First-principles data

Q: What does DFT-PBE give for scandium chromite [R3c] (FM)?
A: The formation energy is -2.73 eV atom⁻¹.

Task: estimate the SCAN result for Cd2Hg2ZnS5 [Imm2] (remark: doubtful: it includes the strain energy of another functional's geometry).
Answer: formation energy -0.55 eV atom⁻¹

Task: estimate the DFT-PBE result for La4C2N5 [C2/m].
Answer: formation energy -1.00 eV atom⁻¹

Q: What does DFT (LDA) give for PdAg2Sn [Fm-3m] (remark: doubtful: it includes the strain energy of another functional's geometry)?
A: The formation energy is -0.08 eV atom⁻¹.

Task: estimate the DFT (LDA) result for ordered Ge0.5Si2Sn0.5C2 [P3m1] (remark: doubtful: it includes the strain energy of another functional's geometry).
Answer: formation energy 0.27 eV atom⁻¹

Q: What does DFT-PBEsol give for Hg3STe2 [P-3m1]?
A: The formation energy is -0.04 eV atom⁻¹.

Q: What does DFT-PBE give for Y2GaVO7 [Cm]?
A: The formation energy is -2.87 eV atom⁻¹.

Q: What does rev-vdW-DF2 give for HfCl3 [P-31m]?
A: The formation energy is -1.81 eV atom⁻¹.
Experiment gives HfCl3 (phase not stated) a formation enthalpy of -778 kJ/mol, or -2.02 eV/atom.

Task: estimate the DFT-r2SCAN result for Ta2CN [P3m1].
Answer: formation energy -0.50 eV atom⁻¹

Q: What does DFT-PBEsol give for D0a MoNi3?
A: The formation energy is -0.12 eV atom⁻¹.

Q: What does rSCAN give for iron distannide [Fmmm] (remark: doubtful: it includes the strain energy of another functional's geometry)?
A: The formation energy is 0.12 eV atom⁻¹.

Task: estimate the MACE-MPA-0 (machine-learned potential) result for Ba2ScTaO6 [Pmm2].
Answer: formation energy -3.28 eV atom⁻¹

Q: What does DFT-r2SCAN give for PdPt3SiGe3 [Pm] (remark: doubtful: it includes the strain energy of another functional's geometry)?
A: The formation energy is -0.51 eV atom⁻¹.

Task: estimate the MACE-MPA-0 (machine-learned potential) result for InGa3Al2N6 [Cm].
Answer: formation energy -0.72 eV atom⁻¹

Task: estimate the DFT-PBEsol result for Fe2PtNi [Pmm2].
Answer: formation energy -0.13 eV atom⁻¹

Q: What does DFT-PBE give for Cu6Cr2O8BrCl [P4mm]?
A: The formation energy is -0.94 eV atom⁻¹.